Computed values

Vacancy-mediated migration of gallium in TiB₂ [P6/mmm, hexagonal] (substitutional on the Ti site, paired with V_Ti) was studied in r2SCAN meta-GGA (remark: this method missed its lab check; may not be converged with the cell's size; an upper bound), where its activation energy for diffusion with a frozen-in vacancy concentration equals 4.97 eV.